{"compound": "a 3-layer stack of MoS2 in AbA CaC AbA stacking", "system": "sites lettered from the bottom, anions in capitals", "method": "HSE06 on r²SCAN+rVV10 geometries", "remark": "not checked against measurements", "average electrostatic potential at the atoms of layer 2 relative to those of layer 1 (layers numbered from the bottom) [mV]": 55.6, "average electrostatic potential at the atoms of layer 3 relative to those of layer 2 (layers numbered from the bottom) [mV]": -55.6}
{"compound": "CuS₂", "space_group": "Pnnm", "method": "r2SCAN meta-GGA", "remark": "not checked against measurements", "resistivity–mean free path product for transport along a, constant-λ approximation [×10⁻¹⁶ Ω m²]": 9.60, "ρ₀λ product along b (constant mean free path approximation) [×10⁻¹⁶ Ω m²]": 15.0, "(ρ₀λ)_c, constant mean free path [×10⁻¹⁶ Ω m²]": 13.4, "product of bulk resistivity and electron mean free path, averaged over current directions, with constant mean free path [×10⁻¹⁶ Ω m²]": 12.2}
{"compound": "gaseous MoCl4(OMe)", "system": "name: tetrachloro(methoxo)molybdenum", "method": "ωB97M-V//ωB97X-D3(BJ)", "remark": "not checked against measurements", "electron affinity at the fixed neutral geometry [eV]": 3.28, "adiabatic electron affinity EA_ad [eV]": 3.81, "vertical detachment energy of the anion [eV]": 4.13}
{"compound": "InGaZnO₄ (amorphous, low density, 5.24 g/cm³)", "system": "In atom (bonded to 4 O; to 5 O without the defect; 2.55 Å from the defect) at an O vacancy (charge +2; the missing O was bonded to 2 In and 1 Ga; nearest metals In at 2.4 Å, Ga at 2.5 Å, In at 2.6 Å, Ga at 3.2 Å and In at 3.4 Å)", "method": "r2SCAN meta-GGA", "remark": "not checked against measurements; a learned potential made the glass; without the cell's charged background, about 0.2 eV higher per unit of positive charge; with the core hole its sign may differ", "ΔEB(In 1s, initial state) with respect to the pristine-film In average [eV]": 0.69, "initial-state indium 1s core-electron binding energy minus that of the same atom without the defect [eV]": 0.78}
{"compound": "tetragonal (P42/nmc) ZrO2 with Y on 12.5% of the cation sites, Ti on 6.25% of the cation sites and compensating vacancies on 3.12% of the O sites", "system": "stress-free, one quasi-random Zr26Y4Ti2O62 cell", "method": "r²SCAN+rVV10", "remark": "not checked against measurements", "short lattice constant of the pseudocubic cell [angstrom]": 5.097, "length of the middle pseudocubic axis [angstrom]": 5.124, "largest of the three pseudocubic cell lengths [angstrom]": 5.149}
{"compound": "gas-phase electron-impact dissociative ionization e + TeO(OH) → Te(OH)⁺ + O + 2e", "method": "r²SCAN-D4//ωB97X-D3(BJ)", "remark": "not checked against measurements", "thermochemical threshold Eth(0 K) [eV]": 12.58}
{"compound": "Al", "space_group": "Fm-3m", "system": "cleavage through a sheet of interstitial H in the (111) plane, 29.04 H per nm² or 2 per primitive cell of the plane, neutral cell, cut between atomic planes 2.30 Å apart", "method": "r2SCAN meta-GGA", "remark": "the guests by themselves already part the crystal", "traction at a rigid opening displacement of 0.25 Å [GPa]": 9.78, "traction at a rigid opening displacement of 0.45 Å [GPa]": 11.1, "traction at a rigid opening displacement of 0.65 Å [GPa]": 10.3, "traction at a rigid opening displacement of 0.9 Å [GPa]": 8.19, "traction at a rigid opening displacement of 1.4 Å [GPa]": 4.80, "traction at a rigid opening displacement of 2.2 Å [GPa]": 2.03}
{"compound": "free-electron attachment to vapor-phase C₂H₅Br releasing one hydrogen atom and leaving CH₂BrCH₂⁻ as a loosely bound adduct of its fragments", "system": "parent molecule: bromoethane", "method": "r²SCAN-D4//ωB97X-D3(BJ)", "remark": "not checked against measurements", "thermochemical threshold Eth(0 K) [eV]": 1.07}
{"compound": "LuSi", "space_group": "Cmcm", "system": "Si-rich by 0.2 at.%", "method": "RPBE + dilute-defect thermodynamics", "remark": "the same calculation in r2SCAN missed its lab check on diffusion in compounds; a lower path may exist", "Ea = E_f + Em for diffusion along [001] mediated by Si antisite-vacancy pairs at 300 °C, effective value [eV]": 1.97}
{"compound": "clean NiAl(110) slab", "system": "C atom (bonded to 2 H, N and C; one of 2 alike) of intact adsorbed HNEt2, adsorbed at a surface density of 1.08 × 10¹⁴ per cm²", "method": "RPBE ΔSCF on r²SCAN+rVV10 geometries", "remark": "not checked against measurements; the hole is probably overscreened in this small cell", "core-level C 1s binding-energy shift (relative to C bonded to 2 H, N and C in gaseous HNEt2, after adding the adsorbate-free surface's work function) [eV]": -0.56}
{"compound": "2×1-reconstructed Si(100) with both atoms of each dimer terminated by one H apiece", "system": "reaction Si-H* + Hf(MeCp)2Me(OMe) → Si-Me* + HfH(MeCp)2(OMe) (Hf(MeCp)2Me(OMe) = methoxo(methyl)bis(methylcyclopentadienyl)hafnium), cell footprint 1.18 nm²", "method": "r²SCAN+rVV10", "remark": "not checked against measurements", "final-state energy with products adsorbed, relative to reactants at infinite separation [eV]": -0.84, "reaction energy from the separated reactants to the separated products [eV]": -0.25, "desorption energy of the gaseous by-product [eV]": 0.59}
{"compound": "Ga₂O₃ in the amorphous state", "system": "Ga atom (bonded to 5 O; 3.95 Å from the defect) at interstitial H (charge +1; as a hydroxyl; nearest metals Ga at 2.4 Å, Ga at 2.4 Å, Ga at 2.7 Å, Ga at 2.7 Å and Ga at 2.7 Å)", "method": "LAK on r²SCAN geometries", "remark": "such values missed their lab check; a learned potential made the glass", "NQCC C_Q for Ga-71 [MHz]": 11.8}
{"compound": "gas-phase reaction Zr(OtBu)4 + H2S → Zr(OtBu)3(SH) + tBuOH", "method": "transition-state theory on r²SCAN-D4//PBE0-D3(BJ)", "remark": "not checked against measurements; the saddle lies below the separated products; the barrier from the reactants' complex may be much higher", "log10 of the effective first-order rate constant in s⁻¹ for 100 Pa of coreactant at 200 °C": 0.4, "log10 of the effective first-order rate constant in s⁻¹ for 100 Pa of coreactant at 300 °C": 0.4, "log10 of the effective first-order rate constant in s⁻¹ for 100 Pa of coreactant at 400 °C": 0.3}
{"compound": "w-AlN", "system": "Cr_Al, at the chemical-potential limit giving the lowest formation energy, Δμ(Cr) = -0.72 eV, Δμ(Al) = -2.23 eV (elemental references)", "method": "r²SCAN with HSE06 band edges", "remark": "not checked against measurements", "E_f(q = +2, EF = E_VBM) [eV]": -1.72, "E_f(q = +1, EF = E_VBM) [eV]": -1.10, "E_f(q = 0, EF = E_VBM) [eV]": 1.78, "E_f(q = -1, EF = E_VBM) [eV]": 5.69, "E_f(q = -2, EF = E_VBM) [eV]": 10.80, "defect formation enthalpy with the Fermi energy at midgap [eV]": 1.70}
{"compound": "reaction Co(acac)2* → Co(CH3C(O)CHC(CH2)O)(acac)* + H* on Si-terminated CoSi2(111)", "system": "acac: acetylacetonate", "method": "harmonic transition-state theory on RPBE//rev-vdW-DF2", "remark": "the reactant is unbound in this method, so this means little", "log10 of the forward rate coefficient in s⁻¹ at 200 °C": 11.6, "log10 of the forward rate coefficient in s⁻¹ at 300 °C": 12.1, "log10 of the forward rate coefficient in s⁻¹ at 400 °C": 12.4}
{"compound": "*CHCHCHCHCH → *CHCHCCHCH + *H over Ni(111)", "method": "r²SCAN+rVV10//rev-vdW-DF2", "remark": "the same calculation in rev-vdW-DF2 missed its lab check", "ETS − EIS, with the adsorbed reactant as initial state [eV]": 0.24}
{"compound": "(Al, Nb) co-doped monoclinic HfO₂ (P21/c) with 12.5% Al and 12.5% Nb on the cation sites", "system": "zero stress, one Hf₂₄Al₄Nb₄O₆₄ special quasirandom structure (SQS)", "method": "DFT (PBEsol)", "remark": "not checked against measurements", "computed band gap (counting any defect levels) [eV]": 2.86}
{"compound": "zincite (ZnO)", "system": "Ta_Zn, q = +3, defect density 1×10²⁰ cm⁻³, without phonon-carrier scattering", "method": "PBEsol (partly with r²SCAN force constants) + T-matrix and Boltzmann transport", "remark": "the same calculation in r2SCAN missed its lab check on dopants that give free carriers; the defect's scattering is probably a little low", "average inverse relaxation time for phonon-defect scattering at 1.5 THz [ns⁻¹]": 77, "average inverse relaxation time for phonon-defect scattering at 2 THz [ns⁻¹]": 45, "average inverse relaxation time for phonon-defect scattering at 3 THz [ns⁻¹]": 110, "average inverse relaxation time for phonon-defect scattering at 4 THz [ns⁻¹]": 100}
{"compound": "F at the bcc Mo Σ17 (530)[001] symmetric tilt grain boundary", "system": "areal solute density 1/0.87 nm⁻²", "method": "r2SCAN meta-GGA", "remark": "not checked against measurements", "solute energy at the fracture surface, left in place after cleavage, relative to substitutional solution in bulk Mo (negative = segregates) [eV]": -5.44}
{"compound": "interstitial hydrogen in a monoclinic HfO₂(010) stack between TiN(001) electrodes, enriched by 3.7 O per nm²", "system": "2.2 angstrom from the electrode's outer atomic plane at interface no. 1, 9.4×10¹³ per square centimetre", "method": "LAK", "remark": "one site in one model", "ΔN_Bader of the electrode due to the defect (positive for electrons gained)": 0.49, "Bader charge on H [e]": 0.60}
{"compound": "β-SiC", "system": "Fe_C, charge state +2, 2 unpaired electrons, off-site Fe resembling a vacancy-interstitial pair", "method": "DFT (PBEsol)", "remark": "from a small supercell, whose images affect the defect strongly; rough, as it relaxed to another structure than r2SCAN's; that move may be an artifact of one k-point; rough, as its distortion may be an artifact of one k-point", "interatomic distance between Fe and the 7th nearest of the silicon atoms neighboring it or its starting position [angstrom]": 3.58}
{"compound": "In-Ga-Zn oxide (amorphous, 1:2:1 metal atomic ratio)", "system": "O atom (bonded to 2 In and 1 Ga at 1.85 to 2.11 Å), defect-free, melt-quenched sample 1", "method": "r2SCAN meta-GGA", "remark": "such values missed their lab check; a learned potential made the glass", "C_Q (e²qQ/h) of ¹⁷O [MHz]": -4.26, "EFG asymmetry parameter η": 0.85}
{"compound": "substitutional hydrogen on an oxygen site, H_O, in amorphous indium gallium zinc oxide (In:Ga:Zn = 2:1:1)", "system": "site mean", "method": "HISS", "remark": "a learned potential made the glass; not checked against measurements; leaves out levels buried in the valence band, so may be too shallow; some of its traps are shallow in r2SCAN, and may ionise in a larger cell", "filled KS defect level referenced to the conduction-band minimum, charge -1 [eV]": -1.23}
{"compound": "InGaZnO₄:Ti (R3m, 25% substitution on the Zn site, [Ti] = 3.1×10²¹ cm⁻³)", "system": "crystal with separate Ga and Zn layers, neutral dopants in a periodic supercell, undoped r2SCAN lattice parameters, without SOC", "method": "LAK on r²SCAN geometries", "remark": "not checked against measurements; dopant states pin the Fermi level, so the carrier count is an estimate", "Fermi energy measured from the bottom of the conduction band for rigid filling of the undoped host bands with as many electrons [eV]": 1.758, "D(EF) for rigid bands of the pure host at matched electron density [per eV per cm³]": 2.9e+21}
{"compound": "bare (100) face of copper", "system": "full inhibitor layer of aniline (bound by aniline → C6H6N* + ½ H2), 1.01 nm² supercell, coverage of 3.9 molecules/nm²", "method": "r²SCAN+rVV10", "maximum pinhole diameter after loss of the most weakly bound molecule [angstrom]": 2.9, "θ_vdW": 0.94, "widest opening diameter [angstrom]": 1.2, "mean height of the topmost atoms of the molecules above the surface [angstrom]": 5.8}
{"compound": "amorphous SiO₂ film surface with an areal OH density of 4.1/nm²", "system": "reaction MeSO3H → O3SMe* + H* (by O-H scission, opening one of the surface's Si-O bonds; MeSO3H = methanesulfonic acid), in-plane cell area 1.45 nm², pressure of the gas 10 Pa", "method": "transition-state theory on optB88-vdW//r²SCAN+rVV10", "remark": "r2SCAN+rVV10 missed its lab check on sticking probabilities; a lower path may exist; one patch of a glass that a learned potential made; the slab has a lower form; with estimated vibrations", "log10 of the forward rate constant from the adsorbed state (s⁻¹) at 250 °C": -1.5}
{"compound": "MoC", "space_group": "P-6m2", "system": "Al migration by the interstitial mechanism", "method": "r2SCAN meta-GGA", "remark": "not checked against measurements", "Em in the (001) plane [eV]": 2.13, "upper bound on the migration barrier for three-dimensional diffusion [eV]": 4.78, "highest saddle-point energy along the Al diffusion path relative to bulk Al [eV]": 7.64}
{"compound": "lone Mo atom on a substrate-free pristine 1T-PtS₂ single layer", "system": "relaxed adsorbed position, 48 atoms per periodic cell of the sheet", "method": "HSE06+rVV10 on r²SCAN+rVV10 geometries", "E_HOMO − E_vac (atom side) [eV]": -5.32, "E_LUMO − E_vac (atom side) [eV]": -4.47}
{"compound": "amorphous Si₃N₄, surface groups: 4.3 NH₂/nm² + 4.3 NH/nm²", "system": "reaction Hhfac → hfac* + H* (by O-H scission, opening one of the surface's Si-N bonds; Hhfac = hexafluoroacetylacetone (enol)), in-plane cell area 1.16 nm², pressure of the gas 10 Pa", "method": "transition-state theory on optB88-vdW//r²SCAN+rVV10", "remark": "r2SCAN+rVV10 missed its lab check on sticking probabilities; its edge-sharing tetrahedra may be unusually reactive; one patch of a glass that a learned potential made; the slab has a lower form; with estimated vibrations", "log10 of the forward rate constant from the adsorbed state (s⁻¹) at 250 °C": 11.1}
{"compound": "[Pb(NH₃)₅]²⁺ dissolved in water", "system": "roughly square pyramidal, singlet", "method": "B3LYP-D4/C-PCM with 12 explicit outer waters", "average Pb–N(NH₃) bond distance [angstrom]": 2.620, "no. of H-bonds donated to outer H₂O": 5, "count of accepted hydrogen bonds from outer-sphere water": 0.00}
{"compound": "the intrinsic stacking fault on (111) in a random zinc-blende Zn0.667Be0.333Se alloy", "system": "without segregation", "method": "HSE06 on r²SCAN geometries", "remark": "the same calculation in r2SCAN missed its lab check", "stacking fault energy [mJ/m²]": 17.1}
{"compound": "gas-phase reaction W(NtBu)2H2 → W(NtBu)2H + H", "method": "a collision-limit estimate on ωB97M(2)//PBE0-D3(BJ)", "remark": "not checked against measurements", "log10 k∞ (s⁻¹), upper bound, 200 °C": -20.7, "log10 k∞ (s⁻¹), upper bound, 300 °C": -14.1, "log10 k∞ (s⁻¹), upper bound, 400 °C": -9.5}